Calculated properties

Bi2 Mg1 O6 Sn1 (No. 146)
functional: r²SCAN
density-of-states mass of the electrons: 1.65 mₑ
density-of-states mass of the holes: 8.58 mₑ
electrons' least distance to the next band, among the states near their edge: 1.02 eV
electron mass in the lightest direction: 0.58 mₑ
electron mass in the heaviest direction: 0.90 mₑ
distance from the electrons' edge to the other spin's: 0.00 eV

ordered Ga0.75Al0.25N (No. 6)
functional: r2SCAN+rVV10
density-of-states mass of the electrons: 0.22 mₑ
density-of-states mass of the holes: 1.87 mₑ
electrons' least distance to the next band, among the states near their edge: 2.33 eV
electron mass in the lightest direction: 0.22 mₑ
electron mass in the heaviest direction: 0.24 mₑ
distance from the electrons' edge to the other spin's: 0.00 eV